GaAl<sub>2</sub>N<sub>2</sub>Sb (No. 4)
functional: HSE06
calculated smallest direct gap: 1.772 eV

BaPt<sub>2</sub>As (No. 122), P = 1 GPa
functional: HSE06
remark: doubtful
near-Fermi-level density of states (DOS, window half-width ≈ 0.2 eV): 0.203 states/eV per atom

Mo<sub>2</sub>IrSi<sub>3</sub> (No. 123), (110) in-plane biaxial strain of +3%
functional: r²SCAN
cell volume per atom: 13.9 A^3/atom

LuCuO2 (P63/mmc), -1% biaxial strain in the (10-10) plane
functional: MS0
cell volume per atom: 14.4 A^3/atom

Sb<sub>3</sub>Ga<sub>2</sub>N<sub>4</sub>As (No. 160)
functional: PBEsol
formation enthalpy: 0.29 eV per atom

Ti<sub>2</sub>PdSi<sub>2</sub> (No. 71)
functional: HSE03
near-Fermi-level density of states (DOS, window half-width ≈ 0.2 eV): 0.593 states/eV per atom

Ca<sub>6</sub>S<sub>5</sub>Se (No. 12)
functional: r²SCAN
mass per unit volume: 2.813 g cm⁻³
average nearest-neighbor distance: 2.839 Å
lattice parameter a: 7.027 Å
unit-cell parameter b: 12.17 Å
length of lattice vector c: 7.025 Å
cell angle beta (conventional cell): 109.5 degrees

Fr<sub>2</sub>WOCl<sub>5</sub> (No. 107), (001) in-plane biaxial strain of +1%
functional: r²SCAN
remark: doubtful: two programs disagree under PBEsol
length of lattice vector c: 10.68 Å
d<sub>min</sub>(W–first shell): 1.703 Å
longest W–neighbour distance in the first coordination sphere: 1.703 Å
strain perpendicular to the (001) plane: -0.924 %